Simulation summary

Calculations on hexagonal La2SSe2 (space group P-6m2, No. 187) with GW (G0W0@PBE) yield a calculated band gap of 1.99 eV.